Task: estimate the optB88-vdW result for Ir2Pt (100) (I4/mmm) (slab thickness = 6.8 Å).
Answer: near-Fermi-level density of states (DOS, window half-width ≈ 0.2 eV) 1.562 states/eV per atom

Q: What does r2SCAN give for Y2CuAs2 (11-20) (P63/mmc) (slab thickness = 8.1 Å)?
A: The WF is 3.7 eV.

Task: estimate the HSE06 result for the Zn_Ga defect in Sr2ScGaO5 (Cm) (1/4 substitution).
Answer: theoretical widest DOS gap near the Fermi level EF 4.177 eV, theoretical energy gap between occupied and unoccupied states 0.156 eV, cell spin magnetic moment 1 μ_B and maximum site-projected spin moment 0.255 μ_B

Q: What does r2SCAN give for Ag2GeO3 (100) (Cmc21) (slab thickness = 4.8 Å)?
A: The electron affinity χ is 4.2 eV.